Ta2W2FeB4 (space group C2/m)
functional: r2SCAN
density: 14.22 g/cm³
energy above competing phases: 22 meV/atom
cohesive energy: 7.39 eV/atom
states at Fermi level: 0.27 per eV per atom